First-principles data

MS0 predicts that O<sub>N</sub> (next to 3 Sc and 3 Ti) in Sc<sub>3</sub>Ti<sub>5</sub>N<sub>8</sub> [R-3m] (with 6.25% oxygen) has a density of states N(E) averaged over approximately E<sub>F</sub> ± 0.4 eV of 0.356 states/eV per atom.